According to vdW-DF-cx, In substituting for Ir in VIr3 (Pm-3m) (1 in 24) has a density of states within about 0.4 eV of the Fermi level of 0.708 states/eV per atom.

At the HSE06 level, a neutral vacancy on the selenium sublattice (V_Se) (site 4 of 4) in monoclinic MgPbSn₄Se₆ (P2/m, no. 10) (24-atom supercell, referenced to the pure elements) (remark: doubtful: it includes the strain energy of another functional's geometry) shows a formation energy of 1.99 eV.

At the EAM (force field) level, a (010)-oriented surface of monoclinic TaMo (C2/m, no. 12) (film thickness 6.8 Å) shows a surface energy of 2.14 J/m2.

At the optPBE-vdW level, a (100)-oriented surface of orthorhombic Mg₂MnSe₃ (Imm2, no. 44) (film thickness 4.2 Å) (remark: not the ground state; doubtful: it includes the strain energy of another functional's geometry) shows a surface energy of 0.50 J/m2.

At the LDA (VWN) level, W3Mo2Si10 (I4/mmm) shows a density of states within about 0.4 eV of the Fermi level of 0.129 states/eV per atom.

According to r2SCAN, a (100)-oriented surface of orthorhombic LaCoO₃ (lanthanum cobaltite) (Pnma, no. 62) (film thickness 5.3 Å) has a mean distance to the nearest neighbour of 1.949 Å, a distance between the film's outermost nuclei of 4.636 Å and a shortest distance between two atoms of 1.829 Å.

At the PBEsol level, a (100)-oriented surface of tetragonal ErPd₂Si₂ (I4/mmm, no. 139) (film thickness 4.1 Å) shows a mean distance to the nearest neighbour of 2.476 Å, a distance between the film's outermost nuclei of 2.342 Å and a shortest distance between two atoms of 2.373 Å.

At the PBEsol level, neutral antisite arsenic on the phosphorus sublattice (As_P) in tetragonal ordered InP₀.₂₅As₀.₂₅Sb₀.₅ (P4̄m2, no. 115) (32-atom supercell, referenced to the pure elements) shows a formation energy of -0.09 eV.